DFT (PBEsol) predicts that Ti8Hf8C7N8 (R-3m) has a net spin moment of 0.0 μB per atom. DFT (r2SCAN) gives MgSi2B12 (Aem2) a net spin moment of 0.0 μB per atom. r²SCAN+rVV10 gives aluminium monotelluride (P63/mmc) a net spin moment of 0.0 μB per atom. hybrid DFT (HSE06) gives calcium ferrite-type strontium scandate a net spin moment of 0.0 μB per atom. DFT (r2SCAN) predicts that ScBaLiS3 (Cmcm) has a net spin moment of 0.0 μB per atom. r²SCAN+rVV10 gives Ta2In2SrO7 (I4/mmm) a net spin moment of 0.0 μB per atom. r²SCAN+rVV10 predicts that diantimony tritelluride (Pnma) has a net spin moment of 0.0 μB per atom. DFT (r2SCAN) predicts that Ca3Ge4 (Immm) has a net spin moment of 0.0 μB per atom.